Simulation summary

1. Cs$_2$RbIrCl$_6$ (space group Fm$\bar{3}$m, #225): r2SCAN+rVV10 electron effective mass m* 0.98 m_0
2. Cs$_2$PtBr$_2$F$_4$ (space group I4/mmm, #139): r2SCAN+rVV10 electron effective mass m* 0.42 m_0
3. K(NH$_3$)$_2$I (space group C2/c, #15): r2SCAN+rVV10 electron effective mass m* 0.40 m_0
4. monoclinic Tl3Ca2US6 (space group C2/m, monoclinic): r2SCAN+rVV10 electron effective mass m* 5.00 m_0
5. RbCuHfSe$_3$ (space group P2$_1$/m, #11): r2SCAN+rVV10 electron effective mass m* 0.66 m_0
6. RaCuScS$_3$ (space group Cmcm, #63): DFT-r2SCAN electron effective mass m* 0.70 m_0
7. CsRbGeSe$_2$S (space group C2/m, #12): r2SCAN+rVV10 electron effective mass m* 1.20 m_0
8. HoMnO3 (space group P63cm): r2SCAN+U electron effective mass m* 1.00 m_0
9. H$_3$PO$_4$ (space group P2$_1$/c, #14): r2SCAN+rVV10 electron effective mass m* 0.53 m_0
10. La$_2$O$_2$(CO$_3$) (space group Cmcm, #63): DFT-r2SCAN electron effective mass m* 1.50 m_0
11. ZnN2H4Te (space group P21): r2SCAN+rVV10 electron effective mass m* 0.48 m_0
12. CaAgW$_2$O$_8$ (space group P$\bar{1}$, #2): DFT-r2SCAN electron effective mass m* 3.30 m_0
13. C12H9BrN2 (space group P-1): r2SCAN+rVV10 electron effective mass m* 2.00 m_0
14. Li$_4$SnSb$_2$ (space group R$\bar{3}$m, #166): DFT-r2SCAN electron effective mass m* 0.24 m_0
15. MgMnF6 (space group P-31c): r2SCAN+U electron effective mass m* 47.00 m_0
16. Bi$_{12}$SnO$_{20}$ (space group I23, #197): DFT-r2SCAN electron effective mass m* 0.72 m_0